Simulation summary

Compound	Symmetry	Functional	Calculated band gap Eg [eV]
1T-HfTe2	P-3m1	rVV10	0.00
BaLa2Co	R3m	vdW-DF3-opt1	0.00